Compound  Symmetry  Functional  Lowest optical phonon frequency at Γ (imaginary shown as negative) [cm-1]
wurtzite SiGe  P63mc  MACE-MPA-0 (machine-learned potential)  91.36